Simulation summary

Within r2SCAN, Na2Cd2SSe2 (C2/m) is found to have a mean distance from the Na site to its 2 nearest neighbours of 2.847 Å. NaCu3O2 (P2) was studied in r2SCAN, where its mean distance from the Na site to its 2 nearest neighbours equals 2.193 Å. Na2N2C2SO (Pm) was studied in rVV10, where its mean distance from the Na site to its 2 nearest neighbours equals 2.406 Å.